First-principles data

## NbI₅Br (Cm)
r2SCAN+rVV10 results
Nb 4d projected DOS at the Fermi level (states/eV per Nb atom): 0.10
I 5p projected DOS at the Fermi level (states/eV per I atom): 0.082
Br 4p projected DOS at the Fermi level (states/eV per Br atom): 0.015